Calculated properties

| Crystal | Symmetry | Case | Functional | Remark | Result |
|---|---|---|---|---|---|
| orthorhombic NaLi2Se9 | Imm2 | - | DFT (r2SCAN) | - | density 4.201 g/cm³; mean distance to the nearest neighbour 2.449 Å; lattice constant a 7.242 Å; lattice constant b 10.77 Å; lattice constant c 7.578 Å; mean distance from the Se site to its first shell of neighbours 2.298 Å |
| HfPtAu2 | P4/mmm | - | vdW-DF2 | doubtful: it relaxed to a cell whose proportions differ from the given one's by over 8%; without LO-TO splitting | highest zone-center phonon frequency 141 cm⁻¹ |
| rhombohedral Be3CdZn3Se7 | R3m | - | DFT (r2SCAN) | - | mean electron effective mass 0.20 electron masses |
| FeIn | P6/mmm | - | DFT (r2SCAN) | - | density 7.631 g/cm³; mean distance to the nearest neighbour 2.684 Å; lattice constant a 5.295 Å; lattice constant c 4.588 Å; mean distance from the Fe site to its 10 nearest neighbours 2.691 Å |
| tetragonal BaPtZn2Ga | I4mm | - | MS0 | - | calculated band gap 0.0 eV |
| cubic Sr3CeHg4 | Im-3m | - | DFT (LDA) | doubtful: it includes the strain energy of another functional's geometry | energy of mixing from CeHg and SrHg in the Pm-3m structure 8.768 meV/atom |
| orthorhombic La4Se3O4 | Amm2 | -1.6% biaxial strain in the (010) plane | DFT-PBEsol | - | lowest optical phonon at the zone centre (negative if imaginary) 27.64 cm⁻¹ |
| NbMoSeTe3 | P3m1 | - | rMGGAC | doubtful: the run may have ended in a false, metastable or unconverged electronic or spin state | net magnetic moment 0.0 μB per atom |
| trigonal ZnLaPt2Al2 | P-3m1 | on the lattice of MgLaPt2Al2 | DFT (r2SCAN) | without LO-TO splitting | highest zone-center phonon frequency 291 cm⁻¹ |
| BaSnSSe | Pmm2 | - | DFT-PBEsol | - | lowest optical phonon at the zone centre (negative if imaginary) -64.86 cm⁻¹ |
| ZnCdSn2P2As2 | C2 | +3% uniaxial strain along [001], other dimensions held | DFT (r2SCAN) | - | lowest optical phonon at the zone centre (negative if imaginary) 63.67 cm⁻¹ |
| monoclinic Cs2RbKClF3 | Pm | - | DFT-PBEsol | - | mean electronic relative permittivity 2.297; long-wavelength refractive index (mean over directions) 1.516 |